Computed values

Within ωB97M-V//ωB97X-D3(BJ), the gas-phase dissociation Sn(OH)(dmap) → Sn(dmap) + OH (dmap: 1-dimethylamino-2-propoxo) (remark: not checked against measurements) is found to have a dissociation energy at 0 K of 4.17 eV.
Within ωB97M-V//ωB97X-D3(BJ), the gas-phase dissociation GaF3(PMe3) → GaF3 + PMe3 (remark: not checked against measurements) is found to have a dissociation energy at 0 K of 1.65 eV.
the reaction BH(OH)2(g) → B(OH)2(g) + H(g) was studied in CCSD(T)//ωB97X-D3(BJ) (remark: not checked against measurements), where its dissociation energy at 0 K equals 4.53 eV.
Within ωB97M-V//ωB97X-D3(BJ), the reaction TaF5(g) → TaF4(g) + F(g) (remark: not checked against measurements) is found to have a dissociation energy at 0 K of 5.97 eV.
Within ωB97M-V//ωB97X-D3(BJ), the gas-phase dissociation GaH2(NHMe) → GaH(NHMe) + H (remark: not checked against measurements) is found to have a dissociation energy at 0 K of 3.48 eV.
Within B2GP-PLYP-D3(BJ)//ωB97X-D3(BJ), the gas-phase dissociation SnMe3(OiPr) → SnMe3 + OiPr (remark: not checked against measurements) is found to have a dissociation energy at 0 K of 3.64 eV.
the gas-phase dissociation Pt(PF3)3 → Pt(PF3)2 + PF3 was studied in ωB97M-V//ωB97X-D3(BJ) (remark: not checked against measurements), where its dissociation energy at 0 K equals 1.36 eV.
the gas-phase dissociation Hdmae → CH2NMe2 + CH2OH (parent molecule: 2-dimethylaminoethanol) was studied in ωB97M-V//ωB97X-D3(BJ) (remark: not checked against measurements), where its dissociation energy at 0 K equals 3.34 eV.
the gas-phase dissociation HfF → Hf + F was studied in r2SCAN-D4//ωB97X-D3(BJ) (remark: not checked against measurements; an atom's spin-orbit lowering may be too small), where its dissociation energy at 0 K equals 6.90 eV.
the gas-phase dissociation AlMe2(SiH3) → AlMe(SiH3) + CH3 was studied in B2GP-PLYP-D3(BJ)//ωB97X-D3(BJ) (remark: not checked against measurements), where its dissociation energy at 0 K equals 3.36 eV.
the reaction HfClBr2(g) → HfClBr(g) + Br(g) was studied in PBE0-D3(BJ)//ωB97X-D3(BJ) (remark: not checked against measurements), where its dissociation energy at 0 K equals 4.56 eV.
Within ωB97M-V//ωB97X-D3(BJ), the gas-phase dissociation GaF2(NH2) → GaF(NH2) + F (remark: not checked against measurements) is found to have a dissociation energy at 0 K of 5.38 eV.
the gas-phase dissociation GeH2(NMe2) → GeH2 + NMe2 was studied in r2SCAN-D4//ωB97X-D3(BJ) (remark: not checked against measurements), where its dissociation energy at 0 K equals 2.15 eV.
the loss of C2H4 from Ir(C2H4)2 to give Ir(C2H4) in the gas phase was studied in r2SCAN-D4//ωB97X-D3(BJ) (remark: not checked against measurements), where its dissociation energy at 0 K equals 2.46 eV.
Within CCSD(T)//ωB97X-D3(BJ), the reaction InH2I(g) → InH2(g) + I(g) (remark: not checked against measurements) is found to have a dissociation energy at 0 K of 3.03 eV.
Within PBE0-D3(BJ)//ωB97X-D3(BJ), the gas-phase dissociation Sc(SiMe3)Cl2 → Sc(SiMe3)Cl + Cl (remark: not checked against measurements) is found to have a dissociation energy at 0 K of 5.19 eV.
Within PBE0-D3(BJ)//ωB97X-D3(BJ), the gas-phase dissociation SiH3(NHtBu) → SiH2(NHtBu) + H (remark: not checked against measurements) is found to have a dissociation energy at 0 K of 3.60 eV.
Within ωB97M-V//ωB97X-D3(BJ), the gas-phase dissociation Si(nPr)(OMe) → Si(nPr) + OCH3 (remark: not checked against measurements) is found to have a dissociation energy at 0 K of 4.71 eV.
the reaction NH2(g) → NH(g) + H(g) was studied in B2GP-PLYP-D3(BJ)//ωB97X-D3(BJ) (remark: not checked against measurements), where its dissociation energy at 0 K equals 3.89 eV.
the gas-phase dissociation SiMe2(OMe)2 → SiMe(OMe)2 + CH3 was studied in ωB97M-V//ωB97X-D3(BJ) (remark: not checked against measurements), where its dissociation energy at 0 K equals 4.16 eV.
Within CCSD(T)//ωB97X-D3(BJ), the reaction WF6(g) → WF5(g) + F(g) (remark: not checked against measurements; some of this molecule's thresholds have a large triples correction) is found to have a dissociation energy at 0 K of 5.01 eV.
the gas-phase dissociation tfac → CH3C(O)CHCCF3 + O (parent molecule: the neutral radical of the trifluoroacetylacetonato ligand) was studied in PBE0-D3(BJ)//ωB97X-D3(BJ) (remark: not checked against measurements), where its dissociation energy at 0 K equals 5.44 eV.
Within CCSD(T)//ωB97X-D3(BJ), the gas-phase dissociation In(dmae) → In + dmae (dmae: 2-dimethylaminoethoxo) (remark: not checked against measurements) is found to have a dissociation energy at 0 K of 3.95 eV.
Within r2SCAN-D4//ωB97X-D3(BJ), the reaction S(O)H2(g) → H2S(g) + O(g) (remark: not checked against measurements) is found to have a dissociation energy at 0 K of 2.91 eV.
Within PBE0-D3(BJ)//ωB97X-D3(BJ), the gas-phase dissociation MoO2(NMe2)2 → MoO(NMe2)2 + O (remark: not checked against measurements) is found to have a dissociation energy at 0 K of 6.66 eV.
the gas-phase dissociation Hf(MeCp)(NMe2)3 → Hf(NMe2)3 + MeCp was studied in PBE0-D3(BJ)//ωB97X-D3(BJ) (remark: not checked against measurements), where its dissociation energy at 0 K equals 4.16 eV.
the gas-phase dissociation TiCpCl2 → TiCpCl + Cl was studied in ωB97M-V//ωB97X-D3(BJ) (remark: not checked against measurements), where its dissociation energy at 0 K equals 4.37 eV.
Within r2SCAN-D4//ωB97X-D3(BJ), the gas-phase dissociation SiF2Cl → SiF2 + Cl (remark: not checked against measurements) is found to have a dissociation energy at 0 K of 2.99 eV.
the gas-phase dissociation NbO(OMe) → Nb(OMe) + O was studied in B2GP-PLYP-D3(BJ)//ωB97X-D3(BJ) (remark: not checked against measurements), where its dissociation energy at 0 K equals 7.74 eV.
Within CCSD(T)//ωB97X-D3(BJ), the reaction GeHFCl2(g) → GeFCl2(g) + H(g) (remark: not checked against measurements) is found to have a dissociation energy at 0 K of 3.50 eV.
Within ωB97M-V//ωB97X-D3(BJ), the gas-phase dissociation CuCp(NCMe) → Cu(NCMe) + Cp (NCMe: acetonitrile) (remark: not checked against measurements) is found to have a dissociation energy at 0 K of 3.41 eV.
Within B2GP-PLYP-D3(BJ)//ωB97X-D3(BJ), the loss of PF3 from RhH(PF3)3 to give RhH(PF3)2 in the gas phase (remark: not checked against measurements) is found to have a dissociation energy at 0 K of 1.88 eV.